Calculated properties

aluminum monoselenide [P6_3/mmc] / the study of doping limits (r²SCAN+rVV10, against HSE06's band edges) / n-type doping limit below the conduction-band bottom: -0.91 eV / p-type doping limit above the valence-band top: -0.27 eV
Sr2BeN2 [C2/m] / the study of doping limits (r²SCAN, against HSE06's band edges) / n-type doping limit below the conduction-band bottom: -0.38 eV
Al3CuP2Se2 [P-4m2] / the study of doping limits (r²SCAN, against HSE06's band edges) / n-type doping limit below the conduction-band bottom: 0.783 eV / p-type doping limit above the valence-band top: 0.22 eV
In2Sb4SnZn [I-42m] / the study of doping limits (r²SCAN, against HSE06's band edges) / n-type doping limit below the conduction-band bottom: -0.159 eV / p-type doping limit above the valence-band top: -0.11 eV
Bi2PbTe4 [R-3m] / the study of doping limits (r²SCAN+rVV10, against HSE06's band edges) / n-type doping limit below the conduction-band bottom: 0.25 eV / p-type doping limit above the valence-band top: 0.15 eV
MgS4Zn3 [P-43m] / the study of doping limits (r²SCAN, against HSE06's band edges) / n-type doping limit below the conduction-band bottom: 0.09 eV / p-type doping limit above the valence-band top: -0.02 eV / higher doping limit: 0.09 eV
BeHg2Te3 [Cmc2_1] / the study of doping limits (r²SCAN+rVV10, against HSE06's band edges) / n-type doping limit below the conduction-band bottom: 0.33 eV / p-type doping limit above the valence-band top: -0.54 eV / lower doping limit: -0.54 eV
GaMgO4Sc [R3m] / the study of doping limits (r²SCAN, against HSE06's band edges) / n-type doping limit below the conduction-band bottom: 1.20 eV / p-type doping limit above the valence-band top: 2.60 eV
GeInSe [R-3m] / the study of doping limits (r²SCAN+rVV10, against HSE06's band edges) / n-type doping limit below the conduction-band bottom: -0.64 eV / p-type doping limit above the valence-band top: -0.57 eV
Li2SnTe4Zn [I-42m] / the study of doping limits (r²SCAN, against HSE06's band edges) / n-type doping limit below the conduction-band bottom: 0.24 eV / p-type doping limit above the valence-band top: 0.56 eV
CsO2Pr [P6_3/mmc] / the study of doping limits (r²SCAN, against HSE06's band edges) / n-type doping limit below the conduction-band bottom: 0.45 eV / p-type doping limit above the valence-band top: 0.74 eV / lower doping limit: 0.45 eV
chalcopyrite copper indium telluride / the study of doping limits (r²SCAN+rVV10, against HSE06's band edges) / n-type doping limit below the conduction-band bottom: 0.38 eV / p-type doping limit above the valence-band top: -0.36 eV
strontium diselenite [P-1] / the study of doping limits (r²SCAN, against HSE06's band edges) / n-type doping limit below the conduction-band bottom: 1.49 eV / p-type doping limit above the valence-band top: 1.06 eV
BGa7N8 [Cm] / the study of doping limits (r²SCAN, against HSE06's band edges) / n-type doping limit below the conduction-band bottom: 0.53 eV
Se4Sn2Zr [Pbam] / the study of doping limits (r²SCAN+rVV10, against HSE06's band edges) / n-type doping limit below the conduction-band bottom: 0.182 eV / p-type doping limit above the valence-band top: -0.41 eV
Cs2MgSnTe4 [I-42m] / the study of doping limits (r²SCAN+rVV10, against HSE06's band edges) / n-type doping limit below the conduction-band bottom: 0.113 eV